| compound | system | theory | remark | ⁶⁹Ga isotropic hyperfine coupling [MHz] | axial hyperfine coupling constant b of ⁶⁹Ga (with A∥ = a + 2b) [MHz] |
|---|---|---|---|---|---|
| GaN | complex of interstitial hydrogen and a phosphorus-on-nitrogen substitution, charge 0, spin 1/2, about Cs symmetry, nucleus: Ga with 3 N at 1.93 Å and 1 P at 2.22 Å, 2.51 Å from the atom with the most spin, mean of 2 alike | DD-PBE0 on HSE06 geometries | this charge is never the stable one; the isotropic part lacks core polarization | 110 | 7.40 |